Computed values

[r2SCAN] Si-for-C substitution in the near-interface region of the SiO2/4H-SiC(11-20) stack, 3.7 Å into the 4H-SiC from interface 2, at a site bonded to 4 Si (remark: one site in one model; a metastable level in HSE06; includes a wider rearrangement of the stack; not converged with the cell's size; the same calculation in HSE06 missed its lab check): defect level (+1/0) above EV of 4H-SiC = 0.70 eV